Computed values

Compound  Space group  Case  Theory  Remark  Result
Ti8N4O  No. 115  substitutional Cl impurity at the N site (Cl_N) (site 2 of 3), 1 of 8 replaced  rMS-RPBEl  -  average DOS within approximately ±0.4 eV of the Fermi level 0.613 states/eV per atom
YMnCrSi2  No. 119  neutral C interstitial defect (C_i), 25 atoms per supercell  r²SCAN  -  average DOS within approximately ±0.4 eV of the Fermi level 0.449 states/eV per atom; spin polarization around the Fermi energy 3.60 %; total spin magnetic moment of the cell 3.632 μ_B; maximum spin magnetic moment on a single atom 3.463 μ_B
LaY3Cu4S4Te4  No. 1  -  GGA-PBEsol  -  longitudinal sound velocity vl (polycrystalline) 4.348 km s⁻¹; shear sound speed (polycrystalline) 2.366 km s⁻¹; elastic Debye temperature θD 283.8 K
Cs2PdH4  No. 136  neutral Pd vacancy (V_Pd), 28-atom cell, μi = μi(pure element)  LDA  doubtful: it includes the strain energy of another functional's geometry  defect formation enthalpy ΔHf 2.26 eV
Cu2Cr3SbS8  No. 166  substitutional Ag impurity at the Cu site (Ag_Cu), 1 of 4 replaced  HSE  doubtful: it includes the strain energy of another functional's geometry  substitution energy E_sub 0.69 eV
Ir2HgO6  No. 162  neutral interstitial O (O_i), 27 atoms per supercell  r²SCAN  -  average DOS within approximately ±0.4 eV of the Fermi level 0.520 states/eV per atom; spin polarization around the Fermi energy -9.76 %; total spin magnetic moment of the cell 7.33 μ_B; maximum spin magnetic moment on a single atom 0.891 μ_B
WNi8  No. 139  (001) face, thickness t = 3.5 Å  GGA-PBEsol  -  E_vac − EF 5.07 eV
Sc4SnBiN2  P-6m2  C substituting for N, 1 in 8  GGA-PBEsol  -  substitution energy E_sub 2.26 eV
La4SnPbO10  No. 10  -  GGA-PBEsol  -  ε(0) 24.4
Hf3TaAl2C2  No. 156  substitutional Sc impurity at the Hf site (Sc_Hf) (site 2 of 3), 1 of 12 replaced  r²SCAN  -  average DOS within approximately ±0.4 eV of the Fermi level 0.328 states/eV per atom
rhombohedral BaBiO3  -  -  MACE-MPA-0 (machine-learned potential)  -  heat of formation -1.98 eV/atom
AuAsTe  No. 2  (010) face, thickness t = 10.7 Å  MS-PBEl  doubtful: it includes the strain energy of another functional's geometry  surface formation energy 0.02 J/m2
Ni3Al  Pmmn  -  PET-MAD-S 1.6 (machine-learned potential)  -  cell volume per atom 11.0 Å³ per atom
MnPd5S  No. 123  substitutional Mg impurity at the Mn site (Mg_Mn), 1 of 4 replaced  r2SCAN+rVV10  -  average DOS within approximately ±0.4 eV of the Fermi level 0.375 states/eV per atom; spin polarization around the Fermi energy 9.93 %; total spin magnetic moment of the cell 14.94 μ_B; maximum spin magnetic moment on a single atom 4.397 μ_B
Hf4S4Se3Te  No. 156  substitutional O impurity at the S site (O_S) (site 1 of 4), 1 of 12 replaced  SevenNet-l3i5 (machine-learned potential)  doubtful: it includes the strain energy of another functional's geometry  substitution energy E_sub -2.19 eV
Sr2CaAu  Pnma  (010) surface, 10.3 Å film  v2-sregTM  -  average DOS within approximately ±0.2 eV of the Fermi level 0.947 states/eV per atom